At the ωB97X-D3(BJ) level, the pre-reaction complex of the gas-phase protolysis ZrCl₄ + CH₃SH → Zr(CH₃S)Cl₃ + HCl (spin-zero state) shows a Zr-Cl distance (bond that the reaction breaks) of 2.34 Å, a Zr-Cl Mayer bond order (bond that the reaction breaks) of 1.05, a H-S distance (bond that the reaction breaks) of 1.34 Å, a H-S Mayer bond order (bond that the reaction breaks) of 0.94, a Zr-S distance (bond that the reaction forms) of 2.78 Å and a Zr-S Mayer bond order (bond that the reaction forms) of 0.44.

According to ωB97X-D3(BJ), the gas-phase protolysis Zr(N(CH3)2)4 + HCl → Zr(N(CH3)2)3Cl + HN(CH3)2 has a Zr-Cl distance (new bond in the first product) of 2.42 Å, a Zr-Cl Mayer bond order (new bond in the first product) of 0.97, a Hirshfeld charge on the Zr in the first product of 0.62 e, a H-N distance (new bond in the second product) of 1.01 Å and a H-N Mayer bond order (new bond in the second product) of 0.98.